Simulation summary

LDA gives Sc₂RuIr [Fm3̄m] a density of states within about 0.2 eV of the Fermi energy of 0.417 states/eV per atom and an average Fermi velocity of 7.831 10⁵ m/s. PBEsol predicts that InGa2AlAs4 [I-4] has a volume per atom of 24.0 Å3/atom. SevenNet-l3i5 (machine-learned potential) predicts that Nb₆Cr [C2/m] (+1% uniaxial strain along [100]) has an E(ε) − E(0) of 0.349 meV/atom and a uniaxial stress (tension positive) of 0.626 GPa. PBEsol gives GeCO₂Cl [C2/m] (on the lattice of PbCO2Cl) a static dielectric constant ε_0 of 8.0. PBEsol gives CaZnAl [P4/nmm] a lowest zone-centre optic mode frequency (negative when imaginary) of 77.96 cm⁻¹, an e-ph resistivity at room temperature (I ∥ ab) of 17.02 μΩ cm, a c-axis resistivity due to electron-phonon scattering at room temperature of 66.28 μΩ cm, a total EPC strength λ of 0.449 and an electron mean free path λ (300 K) of 6.617 nm. PBEsol predicts that MgHg₃S₂Te₂ [Amm2] (on the lattice of CdHg3S2Te2) (remark: without LO-TO splitting) has a top zone-centre optical mode of 294 cm⁻¹. r2SCAN+rVV10 gives VNiC [P6̄2m] (on the lattice of TiNiC) a net magnetic moment μ of 0.21 μB per atom. r2SCAN+D3(BJ) gives AsF3 [Pna21] (at 1.5 GPa) a maximum distance from As to its first-shell neighbors of 1.756 angstrom and a relative volume change of -8.122 %. TM predicts that Cd₅ZnSTe₅ [P3m1] has a m_e* of 0.10 m_0. r2SCAN predicts that potassium fluoroselenite (KSeO₂F) [P2₁/m] (+1.6% uniaxial strain along [100], other dimensions held) has an E(ε) − E(0) of 0.694 meV/atom and a uniaxial stress (tension positive) of 0.737 GPa. r2SCAN gives Y3Ga [P4/mmm] a ρλ perpendicular to the c-axis of 17.79 10⁻¹⁶ Ω m² and an out-of-plane (c-axis) ρλ product of 14.85 10⁻¹⁶ Ω m². HSE06 gives PbCl2 [P21/m] (+1.5% biaxial strain in the (100) plane) a theoretical direct band gap of 4.746 eV, an E(ε) − E(0) of 1.243 meV/atom and a ⟨σ_∥⟩ (tension positive) of 0.419 GPa. When unstrained PbCl2 (orthorhombic, Pnma) is measured, the band gap is 4.86 eV (5 K, from n=1 and n=2 excitons, assumed hydrogenic, exciton series).